Simulation summary

| Formula | Case | Method | Remark | O 1s XPS peak position on a binding-energy scale zeroed at the adsorbate-free surface's vacuum level and calibrated with one measured line [eV] | O 1s chemical shift referenced to the substrate's own O 1s line [eV] |
|---|---|---|---|---|---|
| a-SiO2 with OH coverage of 4.1 nm⁻² | surface O atom (bonded to 2 Si, and to Al of the adsorbate; 0.7 Å below the adsorbate-free surface's top heavy atom) beside reacted AlMe3 (split into C2H6Al (on O) and CH3 (on Si)), coverage 0.69 × 10¹⁴ cm⁻² | PBEsol ΔSCF on r2SCAN+rVV10 geometries | its lab check passed, but had no case like this; one small patch, and a learned potential made the glass; the surface is metastable, as it has a lower form; other products may be lower | 539.20 | 1.04 |
| OH-terminated m-HfO2(001) (7.6 bridging OH nm⁻²) | surface O atom (bonded to 2 Hf, and to Mo of the adsorbate; 0.2 Å below the adsorbate-free surface's top heavy atom) beside the adsorbed product of the step O-H* + MoO2Cl2 → O-MoO2Cl* + HCl, coverage 0.95 × 10¹⁴ cm⁻² | HSE06 ΔSCF on r2SCAN+rVV10 geometries | its lab check passed, but had no case like this; the product may have lower forms | 535.92 | 0.61 |
| amorphous Al2O3 with 7.2 OH per nm² | surface O atom (bonded to 2 Al; accepting an H bond from N; 2.4 Å below the adsorbate-free surface's top heavy atom) beside reacted Mo(NMe2)4 (turned into C8H25MoN4 (with H from the slab, on O)), coverage 0.90 per nm² | PBEsol ΔSCF on r2SCAN+rVV10 geometries | its lab check passed, but had no case like this; one small patch, and a learned potential made the glass; the surface is metastable, as it has a lower form; other products may be lower | 535.39 | -0.65 |